Computed values

Within r2SCAN, polar Pca2₁ ZrO₂ containing Sr on 3.12% of cation sites together with compensating O-site vacancies on 1.56% of O sites (biaxially strained (-1%) (111) film, one Zr₃₁SrO₆₃ special quasi-random supercell, monodomain state, direction 1 the long axis and direction 3 the polar axis, with P measured from fluorite) (remark: not checked against measurements) is found to have a piezoelectric constant d33,f of a clamped film (along its normal) of -3.93 pm/V.
Within PBEsol, rock salt AlN with Zn on 8.33% of the cation sites and Hf on 8.33% of the cation sites (stress-free, one quasi-random Al40Zn4Hf4N48 cell) (remark: not checked against measurements) is found to have a lattice constant a of 4.128 Å.
O-adsorbed δ-Ni₂Si(100) (Ni termination, axis order b < a < c) (slab area 1.05 × 10⁻¹⁴ cm² per cell) was studied in optB88-vdW//rev-vdW-DF2 (remark: not checked against measurements; the surface itself rearranges; at best metastable in rev-vdW-DF2; may be far too high, as forms that rebuild the surface were set aside), where its mean formation energy per adsorbate (11.5 per nm², against O2(g)) equals -2.56 eV and its mean formation energy per adsorbate (15.3 per nm², against O2(g)) equals -2.40 eV.
aqueous-phase Si–N bond breaking by HF in silicon nitride modeled by the Si(NHSiH₃)F₂-NHSiH₃ cluster (with 3 extra explicit water molecules and 1 M etchant, via an associative route) was studied in ωB97M-V/SMD//B3LYP-D4 (remark: this method missed its lab check; no saddle was found, so a constrained structure stands in for it), where its electronic energy of the third transition state relative to the separated reactants (Si-N breaks) equals -43.9 kJ/mol.
Within r2SCAN+SOC + Boltzmann transport with a constant mean free path, YZn₅ (P6/mmm) (relaxed using the r2SCAN functional) (remark: the same calculation in r2SCAN missed its lab check) is found to have an ordinary weak-field Hall coefficient at 295 K (negative if electron-like) (field along a) of 1.92 ×10⁻¹⁰ m³/C, an ordinary weak-field Hall coefficient at 295 K (negative if electron-like) (field along c) of 2.26 ×10⁻¹⁰ m³/C and an ordinary weak-field Hall coefficient at 295 K (negative if electron-like) (averaged over directions) of 2.04 ×10⁻¹⁰ m³/C.
Within detailed balance with unit sticking on r2SCAN+rVV10//rev-vdW-DF2, adsorbed NHNH on Mo(111) (remark: the same calculation in rev-vdW-DF2 missed its lab check on binding energies) is found to have a log10 of the desorption rate constant in s⁻¹ (200 °C) of -17.3, a log10 of the desorption rate constant in s⁻¹ (300 °C) of -11.3 and a log10 of the desorption rate constant in s⁻¹ (400 °C) of -7.2.
the CsCl-type RhAl(110) / 14.3 O atoms per nm² / CsCl-type RhAl(110) junction (listed from the bottom up, close-packed rows parallel) was studied in LAK + Landauer transport (remark: the same calculation in r2SCAN missed its lab check on sharp joins of pure metals; an idealized interface), where its specific resistance equals 8.47 fΩ m², its mean electron reflection probability equals 77.3 % and its Landauer conductance per area equals 0.09133 ×10¹⁵ S/m².
Within PBEsol, tetragonal (P42/nmc) HfO2 with Ba on 3.12% of the cation sites and compensating vacancies on 1.56% of the O sites (clamped to the polar phase's (001) plane at -2% biaxial strain, in its own lowest orientation, one quasi-random Hf31BaO63 cell) (remark: the same calculation in r2SCAN+rVV10 missed its lab check; the tetragonal cell is distorted, and is tetragonal only on average) is found to have a mean static permittivity (at fixed strain) of 31.4, a static permittivity normal to the film (at fixed strain, with its fourfold axis in the film's plane) of 29.3, a lowest principal static permittivity (at fixed strain) of 26.7, a middle principal static permittivity (at fixed strain) of 28.4 and a highest principal static permittivity (at fixed strain) of 39.0.
gaseous Ti(NH2)3(NMe2) (name: triamido(dimethylamido)titanium) was studied in ωB97M-V//ωB97X-D3(BJ), where its Ti 3d share of the extra electron's orbital in the relaxed anion equals 88 %, its H 1s share of the extra electron's orbital in the relaxed anion equals 6 %, its share of the extra electron's orbital in the relaxed anion that lies outside the free atoms' occupied shells equals 5 % and its root-mean-square radius of the extra electron's orbital in the relaxed anion equals 1.1 Å.
Within LAK ΔSCF on r2SCAN geometries, an O atom (neighbours Ga at 1.88 Å (which has 5 O), Zn at 2.08 Å (4 O), In at 2.12 Å (5 O), Zn at 2.44 Å (5 O)) in InGaZnO₄ in the amorphous state (defect-free quenched configuration #7) (remark: not checked against measurements; a learned potential made the glass) is found to have a core-level O 1s binding-energy shift (relative to its element's mean in the defect-free film) of -0.39 eV.
A Zn atom (bonded to 4 O at 1.93 to 2.07 Å) in a-In-Zn-O (cation ratio In:Zn = 1:1) (defect-free quenched configuration #1) was studied in r2SCAN (remark: such values missed their lab check; a learned potential made the glass), where its quadrupole coupling C_Q of ⁶⁷Zn equals 38.3 MHz and its field-gradient asymmetry η equals 0.23.
the cleavage of the Si–Sn bond by HF in water for the SiF₃-SnH₃ cluster model of SiGeSn (with 3 extra explicit water molecules and 1 M etchant, via an associative route) was studied in PBE0-D3(BJ)/SMD//B3LYP-D4 (remark: this method missed its lab check; no saddle was found, so a constrained structure stands in for it), where its Gibbs energy of the third transition state relative to the separated reactants (Si-O forms and H transfer, 25 °C) equals 49.5 kJ/mol.
the first transition state in the aqueous cleavage of the Si-F bond of SiH(SiH3)2-F (a cluster model of silicon after a halogen's etch) by water (3 further explicit waters, in pure water, associative path; at this point: Si-O forms and 2 H transfers) was studied in ωB97M-V/SMD//B3LYP-D4, where its Si-F Wiberg bond order (bond to the leaving group) equals 0.33, its intrinsic atomic orbital charge on the central Si equals 0.73 e, its intrinsic atomic orbital charge on the leaving F equals -0.67 e and its Si-O Wiberg bond order (forming bond) equals 0.50.
Within r2SCAN, polar orthorhombic (Pca21) HfO2 with Sc on 6.25% of the cation sites and compensating vacancies on 1.56% of the O sites ((001) film at -2% biaxial strain, one quasi-random Hf30Sc2O63 cell, single domain, axis 1 the long one and 3 along the polarization as counted from fluorite) (remark: not checked against measurements) is found to have an elastic constant C44 of 94 GPa, an elastic constant C55 of 98 GPa and an elastic constant C66 of 142 GPa.
Within r2SCAN on HSE06 geometries, a single vacancy paired with interstitial O (Vac_{Si}–Oᵢ) in diamond cubic Si (charge +1, spin 1/2, about C2v symmetry, nucleus: Si with 4 Si at 2.35 Å, 3.86 Å from the atom with the most spin, mean of 2 alike) is found to have a net spin on the atom (in its Voronoi cell) of 0.002 electrons.
The etch step (*O)2(*S)SiF + H(g) → (*O)(*S)SiF• + *OH (H• breaking the Si-O back bond, from the O side; S in place of one of the site's O neighbours) on OH-covered SiO₂ (101) surface (α-cristobalite model) with 4.9 (Si-O)3Si-OH groups per nm² (periodic surface cell, 1.63 nm² in area) was studied in transition-state theory on rev-vdW-DF2//r2SCAN+rVV10 (remark: r2SCAN+rVV10 missed its lab check on barriers; a lower path may exist; semilocal DFT tends to lower or remove radicals' barriers), where its log10 of the rate of crossing the barrier in s⁻¹ (from the gas at 1 Torr, per free site, 25 °C) equals -14.3, its log10 of the rate of crossing the barrier in s⁻¹ (from the gas at 1 Torr, per free site, 250 °C) equals -5.9 and its log10 of the rate of crossing the barrier in s⁻¹ (from the gas at 1 Torr, per free site, 600 °C) equals -1.5.
Within RPBE//r2SCAN+rVV10, rearranged fluorinated monoclinic HfO₂(1̄11) with surface F, after 2-for-1 replacement of oxygen by fluorine (1.5 O replaced per nm²) (periodic surface cell, 1.31 nm² in area) (remark: a rebuilt layer, which a real surface needn't reach) is found to have a shift of the vacuum level from the unmodified surface (against the potential deep in the slab) of 0.23 eV.
Within RPBE on rescaled r2SCAN geometries, a free-standing 0.44 nm thick (0001) film of TaSi2 (P6222) (2 atomic layers) is found to have a density of states at the Fermi level of 0.589 states/(eV atom).
Within r2SCAN-D4//ωB97X-D3(BJ), an intermediate in the gas-phase ligand-exchange reaction GaF₃ + AlH₃ → GaHF₂ + AlH₂F (spin multiplicity 1, containing both the breaking and the forming bonds) (remark: not checked against measurements) is found to have an enthalpy at 298 K relative to the separated reactants of -206.1 kJ/mol.
The etch step *WI + *I → WI2(g) (the W is an adatom, and takes I from the terrace) on W(110) with 3.5 I per nm² on its terrace (1.13 nm² cell) was studied in transition-state theory on r2SCAN+rVV10 (remark: not checked against measurements; another form of the site takes a further ligand with no barrier; the products lie above the transition state), where its log10 of the rate constant of crossing the barrier in s⁻¹ (25 °C) equals 9.1, its log10 of the rate constant of crossing the barrier in s⁻¹ (250 °C) equals 10.6 and its log10 of the rate constant of crossing the barrier in s⁻¹ (600 °C) equals 11.4.
Within r2SCAN+rVV10, an orthorhombic (Pca2_1) Hf₀.₅Zr₀.₅O₂(111) ferroelectric capacitor with Ru(0001) electrodes at zero bias (6 cation planes thick, ordered alloy, hcp Ru strained to fit the film, abrupt single-domain model, polarization counted from cubic fluorite, with Si in place of all the outermost cations at its top interface, at the bottom electrode) (remark: this method missed its lab check; includes any change in the interface's bonding) is found to have a change in the electron barrier on polarization switching (pointing away from the electrode minus toward it) of -0.13 eV, a change in the electron barrier on polarization switching (pointing away from the electrode minus toward it, scaled to a thick film) of -0.11 eV and an effective screening length of -0.015 Å.
the gas-phase ion-pair formation e⁻ + SiMe3(NCO) → SiMe3⁺ + NCO⁻ + e⁻ was studied in B2GP-PLYP-D3(BJ)//ωB97X-D3(BJ) (remark: not checked against measurements), where its thermochemical threshold energy at 0 K equals 8.03 eV.
Within r2SCAN+rVV10, one triplet O2 molecule in a-Si:H with C_H = 10 at.% (simulation cell: H₁₂Si₁₀₈) (at rest in the lowest-energy site of one cell, centered 2.8 Å from the nearest atom of the pristine glass, shortest contact O–Si 2.49 Å) (remark: a learned potential made the glass; the search can miss sites where the gas takes an electron or reacts; for the intact gas, which may also react with the glass; the gas is partly an ion, which semilocal DFT favours; some of the gas's spin passes to the glass) is found to have a harmonic wavenumber of the guest with the glass held still (highest mode) of 1180 cm-1, a harmonic wavenumber of the guest with the glass held still (2nd highest mode) of 230 cm-1, a harmonic wavenumber of the guest with the glass held still (3rd highest mode) of 150 cm-1, a harmonic wavenumber of the guest with the glass held still (4th highest mode) of 140 cm-1, a harmonic wavenumber of the guest with the glass held still (5th highest mode) of 110 cm-1 and a harmonic wavenumber of the guest with the glass held still (6th highest mode) of 70 cm-1.
the gas-phase reaction cyclo[C(CH3)(SiI3)CHCHCHCH] → cyclo[CHCHCHCHCI(CH3)] + SiI2 was studied in ωB97M(2)//PBE0-D3(BJ) (remark: not checked against measurements), where its reaction enthalpy at 298 K equals 276.5 kJ/mol.